DFT results

When a free-standing 1.18 nm diameter [111] nanowire of molybdenum (Im-3m) (19 atoms per repeat) is calculated with PBEsol + non-self-consistent spin-orbit coupling on rescaled r2SCAN geometries, the density of states at the Fermi level is 0.956 states/(eV atom).
We ran LAK on r2SCAN geometries on a Ga atom (neighbours O at 1.80, 1.85 and 1.87 Å; nearest metal Ga at 2.74 Å; 1.58 Å from the defect) at an O vacancy (charge +1; the missing O was bonded to 3 Ga and 1 Zn; nearest metals Ga at 1.6 Å, Ga at 1.9 Å, Zn at 2.6 Å, Ga at 2.8 Å and Ga at 3.6 Å) in Ga-Zn-O in the amorphous phase (Ga:Zn at. ratio 5:1) (remark: a learned potential made the glass; this form is never the stable one in HSE06) and found that its net s spin on the atom (in its PAW sphere) is 0.035 electrons, its net p spin on the atom (in its PAW sphere) is 0.070 electrons and its net d spin on the atom (in its PAW sphere) is 0.022 electrons.
When an O atom (neighbours Zn at 1.90 Å (which has 4 O), Zn at 1.97 Å (4 O), Zn at 2.01 Å (4 O), In at 2.27 Å (6 O)) in amorphous InGaZnO4 cooled from the melt at 270 K/ps (defect-free, quenched sample 3) is calculated with r2SCAN meta-GGA (remark: not checked against measurements; a learned potential made the glass), the initial-state O 1s binding-energy shift (relative to its element's mean in the defect-free film) is 0.32 eV.
When the aqueous conversion of [Sc(SO4)(H2O)5]⁺ (pentagonal bipyramidal, singlet, ligand bound by 2 sulfuryl O) to [Sc(SO4)(H2O)7]⁺ (dodecahedral, singlet, ligand bound by 1 sulfuryl O) (balanced by liquid water; ligand, in any protonation state: sulfate) is calculated with ωB97M-V/SMD//B3LYP-D4 with 12 explicit outer waters and a learned potential's vibrations (remark: not checked against measurements; unsure by about 10 kJ/mol), the standard Gibbs energy change at 25 °C is 2.0 kJ/mol.
When H4SiO4 in water (singlet, protonated at O ×4; ligand, in any protonation state: silicate) is calculated with B3LYP-D4/C-PCM with 12 explicit outer waters, the mean number of hydrogen bonds donated to the outer waters is 4 and the mean number of hydrogen bonds accepted from the outer waters is 5.
We ran HISS on substitutional F on the O site in amorphous In-Ga-O (In:Ga = 2:1) (at an O site originally bonded to Ga at 1.87 Å, Ga at 1.92 Å, In at 2.24 Å, Fermi level at the conduction band minimum, against ½F2 and ½O2) (remark: a learned potential made the glass; not checked against measurements; one site in one model; may include the glass's own relaxation) and found that its formation energy (charge +1) is -1.13 eV.
We ran harmonic transition-state theory on rev-vdW-DF2 on CH3OH* dissociation into CH3* and OH* on Cl-precovered Rh(111) (6.0 Cl/nm²) (1.01 nm² cell) (remark: this method missed its lab check on clean surfaces' barriers) and found that its log10 of the forward rate constant in s⁻¹ (200 °C) is -6.0, its log10 of the forward rate constant in s⁻¹ (300 °C) is -2.8, its log10 of the forward rate constant in s⁻¹ (400 °C) is -0.6, its log10 of the backward rate constant in s⁻¹ (300 °C, per site at unit coverages) is -0.9 and its log10 of the reaction probability per collision from the gas (300 °C, if the layer doesn't block it) is -13.4.
We ran r2SCAN meta-GGA on a Si-site vacancy in zircon-type ZrSiO4 (charge -4) (remark: such values missed their lab check; the frozen core may make Si's shifts 10 to 20% too large) and found that its initial-state Si 2p binding-energy shift from the perfect crystal (one atom 3.6 Å from the defect's centre) is -0.98 eV.
We ran HSE06 on r2SCAN geometries on an O atom (bonded to 3 In and 1 Ga; 2.52 Å from the defect) at an O vacancy (charge +2; the missing O was bonded to 3 In and 1 Zn; nearest metals In at 2.2 Å, In at 2.2 Å, In at 2.4 Å, Zn at 2.9 Å and In at 3.6 Å) in non-crystalline In–Ga–Zn oxide with [In]:[Ga]:[Zn] = 2:1:1 (remark: such values missed their lab check; a learned potential made the glass; includes a lasting rearrangement of the glass) and found that its quadrupole coupling C_Q of ¹⁷O is -2.61 MHz.
When a free-standing (-111) film of 6 cation layers cut from monoclinic (P21/c) Hf0.5Zr0.5O2 (Hf and Zr in alternate planes, bare, doped with 2 La for Hf and 1 O vacancy per 44 Å² cell, dopants in the middle layers) is calculated with LDA on r2SCAN+rVV10 geometries (remark: not checked against measurements), the solution energy (taking up hexagonal La2O3 and giving off monoclinic HfO2) is 0.825 eV per La and the magnitude of the change on doping in the vacuum-level step is 0.28 eV.
When the loss of F⁻ from BaF2 on gas-phase electron attachment to leave neutral BaF is calculated with r2SCAN-D4//ωB97X-D3(BJ) (remark: not checked against measurements), the thermochemical threshold energy at 0 K is 2.78 eV.
We ran DFT (PBEsol) on the step along [1-10] on the (110) surface of copper (Fm-3m) (unreconstructed, one layer high, from the vicinal (7 7 -1) surface with terraces 12.5 Å wide, for the Cu atom with 9 neighbours within 3.03 Å) and found that its outward displacement from the bulk site (normal to the vicinal surface) is -0.01 Å, its mean change in its bond lengths from the bulk is -0.7 % and its centre of its occupied d states (relative to the Fermi level) is -2.57 eV.
We ran r2SCAN+rVV10 on TiO2 in the rutile structure with Be on 1 of the Ti sites and H on 2 of the interstitial sites in 8 formula units (lowest arrangement found, stress-free, space group P1) (remark: not checked against measurements; the rutile cell is partly reconstructed) and found that its mean bond length of Ti is 1.934 Å, its shortest bond of Ti is 1.770 Å, its effective coordination number of Ti is 5.4, its largest displacement of Ti from its ideal site is 0.22 Å, its mean bond length of Be is 1.640 Å and its shortest bond of Be is 1.586 Å.
We ran DFT (PBEsol) on rock salt-type Al0.67Sc0.33N:Ga (25% of cations) (stress-free, one quasi-random Al20Sc16Ga12N48 cell) (remark: the same calculation in r2SCAN+rVV10 missed its lab check) and found that its energy relative to the wurtzite phase is 151.2 meV per formula unit.
When Ge on S's site in free-standing monolayer 1T-SnS2 is calculated with r2SCAN+rVV10 (remark: the same atoms are lower as another defect; one charge is never the lowest in HSE06 (negative U); such values missed their lab check), the transition level above valence band (+2/+1) is 0.72 eV, the transition level below conduction band (+2/+1) is 1.23 eV and the transition level relative to the vacuum level (+2/+1) is -6.39 eV.
When monolayer NbOBr2 (NbOI2 type) (at +4% biaxial strain, relaxed from a polar start) is calculated with DFT-LDA (remark: not checked against measurements), the valence band maximum relative to the vacuum above is -5.711 eV and the conduction band minimum relative to the vacuum above is -4.838 eV.